Computed values

- h-boron nitride [P63/mmc, no. 194], point defect C_N, at the measured lattice, charge -1, atom: B with 1 C at 1.46 Å and 2 N at 1.47 Å, 1.5 Å from the defect: PBEsol ΔSCF on r2SCAN geometries (remark: such values missed their lab check, which had only other elements) B 1s binding energy shift with respect to the pristine bulk -2.74 eV